Computed values

Task: estimate the r2SCAN result for rhombohedral Cu3Rh2 (#166) (+1% biaxial strain in the (0001) plane).
Answer: lattice parameter along the a axis 2.657 Å, lattice constant c 31.23 Å, mass per unit volume 10.35 g/cm^3, average nearest-neighbor distance ⟨dNN⟩ 2.554 Å, minimum first-shell distance around Rh 2.623 Å and longest Rh bond length in the first coordination shell 2.669 Å

Q: What does r2SCAN give for tetragonal Ga3NP2 (#119) (-2% uniaxial strain along [001])?
A: The lattice parameter along the a axis is 3.674 Å, the lattice constant c is 14.95 Å, the mass per unit volume is 4.690 g/cm^3, the average nearest-neighbor distance ⟨dNN⟩ is 2.188 Å, the minimum first-shell distance around N is 2.073 Å and the longest N bond length in the first coordination shell is 2.073 Å.